In the lab, Bi2O3 (β, tetragonal, P-421c) shows a band gap of 2.58 eV. epsilon-Bi2O3 in Pccn was studied in r2SCAN+rVV10, where its calculated least direct gap equals 2.61 eV.

Sn3InLiK2Cs2 in P1 was studied in hybrid DFT (HSE06), where its calculated least direct gap equals 0.97 eV and its calculated band gap with spin-orbit coupling equals 0.79 eV.

When SrB4O7 (orthorhombic, Pmn21) is measured, the density is 4.01 g/cm³ (single crystal). Within hybrid DFT (HSE06), SrB4O7 in P2_12_12 is found to have a calculated least direct gap of 9.65 eV, a density of 4.03 g/cm³ and an energy above competing phases of 13 meV/atom.

Within hybrid DFT (HSE06), Fe6Sr3BaO12Te2 in C2/m is found to have a calculated least direct gap of 2.55 eV and a calculated band gap with spin-orbit coupling of 2.18 eV.

Within hybrid DFT (HSE06), Cu5O4 in P-1 is found to have a calculated least direct gap of 2.23 eV, a density of 6.37 g/cm³ and an energy above competing phases of 70 meV/atom.

Within r2SCAN+rVV10, CrAlScFeTe6 in P2_1/m is found to have a calculated least direct gap of 0.51 eV.

BiFe3Ta3Sb2 in P3m1 was studied in DFT-PBEsol, where its calculated least direct gap equals 1.03 eV.

PtZnO2 in P4_12_12 was studied in DFT (r2SCAN), where its calculated least direct gap equals 2.32 eV.

Within hybrid DFT (HSE06), Ni5Na4O10 in P-1 is found to have a calculated least direct gap of 2.22 eV, a density of 4.71 g/cm³ and an energy above competing phases of 24 meV/atom.

Na2Ni3Mn2Sn2O10 in P-1 was studied in DFT (r2SCAN), where its calculated least direct gap equals 1.88 eV.

Within hybrid DFT (HSE06), As4Te4ICl3 in R3m is found to have a calculated least direct gap of 1.67 eV.

MnZrSe3 in P-31m was studied in r2SCAN+rVV10, where its calculated least direct gap equals 0.60 eV.